DFT results

| Formula | Symmetry | System | Functional | Remark | Result | experiment |
|---|---|---|---|---|---|---|
| MnZr3N5 | P2/m | - | r²SCAN+rVV10 | - | volume 13 A^3/atom | - |
| SnCu₂O₅ | Cmcm, #63 | - | r²SCAN+rVV10 | - | crystal density 5.87 g cm⁻³; energy relative to competing phases 180 meV/atom; energy of cohesion 4.22 eV per atom | - |
| GdO | P2₁/m, #11 | - | the learned potential PET-OMATPES, at its own relaxed structure and not DFT's | - | V0 (MLIP-relaxed structure) 22.02 A^3/atom; E_f (MLIP energies, MLIP-relaxed geometries) -3.004 eV per atom; formation energy with respect to competing phases, with relaxations and energies from the same ML interatomic potential 109 meV/atom | - |
| MgHf3Mo | P4/nmm | - | r²SCAN | - | net spin moment 0.0 μ_B/atom | - |
| GaBiO₃ | Pmc2₁, #26 | - | r²SCAN | - | crystal density 8.17 g cm⁻³; energy of cohesion 4.38 eV per atom | - |
| AgMn₅Ge₄ | Pbcm, #57 | - | r²SCAN | - | heat of formation -0.1 eV per atom | - |
| V₅TaC₃ | C2/m, #12 | - | r²SCAN | - | crystal density 7.52 g cm⁻³; energy relative to competing phases 109 meV/atom; energy of cohesion 6.50 eV per atom; Fermi-level density of states 0.65 per eV per atom | - |
| V₂CN₄ (201̄) | C2/m, #12 | - | r²SCAN | - | γ_surf 0.3 J/m^2 | - |
| Fe₂TaAs₃ | Pmn2₁, #31 | - | r²SCAN+rVV10 | - | crystal density 9.45 g cm⁻³; energy relative to competing phases 64 meV/atom; energy of cohesion 4.83 eV per atom; Fermi-level density of states 0.16 per eV per atom | - |
| Nb₄AuAgBr₄F₂₄ (021̄) | P1̄, #2 | - | r²SCAN+rVV10 | - | γ_surf 0.2 J/m^2 | - |
| TiHf₂N₄ | Pnma, #62 | - | r²SCAN+rVV10 | - | heat of formation -1.8 eV per atom | - |
| LiTcO4 | F-43m | - | r²SCAN | - | heat of formation -1.8 eV per atom | - |
| Cu2Sn2O5 | P42 | - | r²SCAN+rVV10 | - | heat of formation -1.3 eV per atom | - |
| Fe₂₁W₂B₆ | Fm3̄m, #225 | - | r²SCAN | - | net spin moment 1.6 μ_B/atom | - |
| Ga2MoO6 | P63/mcm | - | r²SCAN | - | crystal density 6.07 g cm⁻³; energy relative to competing phases 229 meV/atom; energy of cohesion 5.00 eV per atom | - |
| CuSb₃ | C2/m, #12 | NM calculation | r²SCAN+rVV10 | - | heat of formation 0.0 eV per atom | - |
| GaZnPO | P2₁, #4 | NM calculation | r²SCAN+rVV10 | - | heat of formation -1.0 eV per atom | - |
| HfPbSe₃ | Pnma, #62 | - | r²SCAN+rVV10 | - | volume 27 A^3/atom | - |
| Fe₂GeO₅ | C2/c, #15 | - | HSE06 | - | calculated band-gap energy 3.5 eV | - |
| P₂O₅ | C2, #5 | - | GW (G0W0 from r²SCAN) | - | calculated band-gap energy 9.1 eV | P2O5 (amorphous): optical gap 8.6 eV (UV absorption edge) |
| Ir₆MnMo (101̄0) | P6̄m2, #187 | - | r²SCAN+rVV10 | - | γ_surf 3.2 J/m^2 | - |
| In₃O₅ | P1, #1 | - | r²SCAN | - | net spin moment 0.0 μ_B/atom | - |
| α-MgLiP | - | - | r²SCAN | - | net spin moment 0.0 μ_B/atom | - |
| PbMgCd₄O₈H₆F₄ | Pm, #6 | - | HSE06 | - | calculated band-gap energy 2.3 eV | - |
| Sn₂Cu₃O₅ | Cmc2₁, #36 | - | HSE06+D3 | - | heat of formation -1.1 eV per atom | - |
| ZrNb2O5 | P-1 | - | r²SCAN | - | heat of formation -3.0 eV per atom | - |
| KCuS | Cmcm | - | HSE06 | - | calculated band-gap energy 2.6 eV | - |
| Cu2GeSb2S6 | P-42m | - | optB86b-vdW | - | calculated band-gap energy 0.9 eV | - |
| NiO | P6₃/mmc, #194 | - | r²SCAN | - | B0 214 GPa | NiO (bunsenite, Fm-3m): bulk modulus 205 GPa (single crystal, 298 K, adiabatic) |
| Sn₅Co₄ | P3̄m1, #164 | - | r²SCAN | the magnetic order is undecided | maximum on-site magnetic moment 2.02 μ_B; saturation magnetization 0.37 T; spin polarization ratio at the Fermi energy (absolute value) 37 %; energy of the lowest non-ferromagnetic order relative to the ferromagnetic state 0.0 meV per magnetic atom | - |
| In₅Sb₆ | P3̄m1, #164 | - | r²SCAN+rVV10 | - | volume 34 A^3/atom | - |
| V4C3N | R-3m | - | r²SCAN | - | net spin moment 0.0 μ_B/atom | - |